Compound	Space group	Case	lab value	Functional	Remark	Result
Co2RhNiP2	P-62m	+2% uniaxial strain along [0001]	-	MACE-MPA-0 (machine-learned potential)	-	volume 11.7 Å³ per atom
Ta<sub>3</sub>V<sub>7</sub>C<sub>6</sub>	No. 189	-	-	SCAN	-	density of states within about 0.4 eV of the Fermi level 0.496 states/eV per atom
GeSi<sub>11</sub>	No. 156	using the SnSi<sub>11</sub> cell parameters	-	DFT (PBEsol)	-	shear modulus (Hill average) 59.18 GPa; Young's modulus (Hill average) 141.4 GPa; elastic constant C11 163.0 GPa; elastic constant C12 38.69 GPa; elastic constant C13 30.04 GPa
zinc orthosilicate	No. 122	-	Zn2SiO4 (R-3): formation enthalpy = -1643.1 kJ/mol (298 K)	DFT (PBEsol)	-	energy of formation -2.10 eV per atom
TiMoSi<sub>2</sub>	No. 25	-	-	DFT-LDA	-	volume 14.1 Å³ per atom
cuprous sulfide	No. 63	-	Cu2S (α, Aem2): Debye temperature = 300 K	SevenNet-l3i5 (machine-learned potential)	-	shear modulus (Hill average) 13.02 GPa; Young's modulus (Hill average) 35.29 GPa; Poisson's ratio (Hill average) 0.355; longitudinal speed of sound in a polycrystal 3.307 km/s; transverse speed of sound in a polycrystal 1.566 km/s; elastic Debye temperature 205.7 K
In4GaP3Sb2	R3m	-	-	DFT (PBEsol)	-	lattice constant a 4.269 Å; lattice constant c 52.90 Å; density 5.163 g/cm³; mean distance to the nearest neighbour 2.576 Å
ordered Hf<sub>0.5</sub>Zr<sub>0.25</sub>Ti<sub>0.25</sub>N	No. 8	+0.8% (001) biaxial strain	-	DFT (PBE)	-	volume 11.5 Å³ per atom
LaBiAl<sub>2</sub>O<sub>6</sub>	No. 225	-	-	WC	-	calculated smallest direct gap 2.174 eV
VTaCSi	No. 160	-	-	SevenNet-l3i5 (machine-learned potential)	without LO-TO splitting	top optical phonon 604 cm⁻¹
TiNbO<sub>4</sub>	No. 115	-	-	SevenNet-0 (machine-learned potential)	without LO-TO splitting	top optical phonon 553 cm⁻¹
ordered Mg<sub>0.5</sub>Zn<sub>0.5</sub>Te	No. 156	(0001)-plane biaxial strain: +2.4%, cell clamped out of plane	-	HSE06@PBE	-	calculated band gap 2.06 eV